1. RuAsTe (P21/c), +5.4% shear strain between [100] and [010]: PBEsol lowest q = 0 optical phonon frequency ν_opt (minus sign if imaginary) 95.45 cm-1
2. WC-type ZrS (P-6m2), -2% biaxial strain in the (10-10) plane: r2SCAN lowest q = 0 optical phonon frequency ν_opt (minus sign if imaginary) 325.5 cm-1
3. NiAs-type IrSn (P63/mmc, hexagonal), (11-20)-plane biaxial strain: +0.5%: optB88-vdW lowest q = 0 optical phonon frequency ν_opt (minus sign if imaginary) 92.54 cm-1
4. KTlH2Br4 (I422, tetragonal): r2SCAN lowest q = 0 optical phonon frequency ν_opt (minus sign if imaginary) 29.34 cm-1, direction-averaged optical dielectric constant 3.435, direction-averaged n(0) 1.853, birefringence (ne − no) -0.164
5. LuAl (Pm-3m), -1.6% uniaxial strain along [001]: SevenNet-l3i5 (machine-learned potential) lowest q = 0 optical phonon frequency ν_opt (minus sign if imaginary) 232.6 cm-1
6. Ta5Cr (P4/mmm, tetragonal): PET-OMat-S (machine-learned potential) lowest q = 0 optical phonon frequency ν_opt (minus sign if imaginary) 47.48 cm-1
7. SrHgAsI (R-3m): vdW-DF3-opt1 lowest q = 0 optical phonon frequency ν_opt (minus sign if imaginary) 13.36 cm-1
8. LaGd2In (P4/mmm, tetragonal): r2SCAN (remark: not the ground state) lowest q = 0 optical phonon frequency ν_opt (minus sign if imaginary) -59.18 cm-1
9. D03 Fe3Si, uniaxial strain ε = -1.2% along [110]: HSE06 lowest q = 0 optical phonon frequency ν_opt (minus sign if imaginary) 169.8 cm-1
10. BFCl2 (Cmcm, orthorhombic), at 1.5 GPa: HSE06+D3 lowest q = 0 optical phonon frequency ν_opt (minus sign if imaginary) 38.50 cm-1
11. Al5As3Sb2 (I-4m2, tetragonal): r2SCAN lowest q = 0 optical phonon frequency ν_opt (minus sign if imaginary) 59.78 cm-1, κl,avg (300 K) 37.20 W/(m K), lattice thermal conductivity perpendicular to the c axis at room temperature 44.08 W/(m K), directionally averaged lattice thermal conductivity at room temperature without isotope scattering 37.79 W/(m K)
12. VNbMoP3 (R3, rhombohedral), (0001) plane strained biaxially by +1.6%, remaining dimensions unchanged: HSE06 lowest q = 0 optical phonon frequency ν_opt (minus sign if imaginary) 203.1 cm-1